First-principles data

diffusion of C along the fcc Ir Σ5 (210)[001] symmetric tilt GB by RPBE (remark: the same calculation in r2SCAN missed its lab check) -> segregation energy from its most stable site in bulk Ir (negative if bound) -1.52 eV
Mo interface diffusion at the Ir(111) ∥ α-quartz SiO2(0001) CSL interface (O-terminated), 13:4 supercell match, relative rotation 13.9°, with the strain (-0.4% and -0.4%) applied to SiO2 by RPBE (remark: the same calculation in r2SCAN missed its lab check; an idealized interface; metastable, as the host can rebuild around the defect) -> segregation energy from its most stable site in bulk Ir (negative if bound) -1.15 eV